* amorphous InGaZnO₄, Ga atom (neighbours O at 1.86, 1.90 and 1.90 Å; H at 1.54 Å; nearest metal Ga at 3.16 Å; 1.54 Å from the defect) at an O vacancy holding one H (charge -1; as H on metal; the missing O was bonded to 1 In and 2 Ga; nearest metals Ga at 1.5 Å, Zn at 1.6 Å, Zn at 2.3 Å, Ga at 2.5 Å and Ga at 3.0 Å): LAK ΔSCF on r2SCAN geometries (remark: not checked against measurements; a learned potential made the glass; metals trap two of the electrons, and in HSE06 such forms are almost never as stable as charge +1; without the cell's charged background, about 0.2 eV higher per unit of positive charge) EB(Ga 2p) − ⟨EB(Ga 2p, defect-free film)⟩ 0.16 eV